DFT results

| crystal | method | remark | result |
|---|---|---|---|
| elementary step CNH* + * → NH* + C* on Ru(10-15) | harmonic transition-state theory on r2SCAN+rVV10//rev-vdW-DF2 | the same calculation in rev-vdW-DF2 missed its lab check on barriers | log10 of the forward rate coefficient in s⁻¹ at 200 °C 1.7; log10 of the forward rate coefficient in s⁻¹ at 300 °C 3.7; log10 of the forward rate coefficient in s⁻¹ at 400 °C 5.1; lg(k_rev/s⁻¹) at 300 °C, site-normalised, unit coverages 2.9 |
| elementary step MoHF5* + H* → MoF5* + H2* on Mo(110) | harmonic transition-state theory on rev-vdW-DF2 | this method missed its lab check on barriers; only an estimate, as no saddle converged | log10 k_fwd (s⁻¹ per site, unit coverages) at 200 °C 2.7; log10 k_fwd (s⁻¹ per site, unit coverages) at 300 °C 4.9; log10 k_fwd (s⁻¹ per site, unit coverages) at 400 °C 6.4; lg(k_rev/s⁻¹) at 300 °C, site-normalised, unit coverages 5.4 |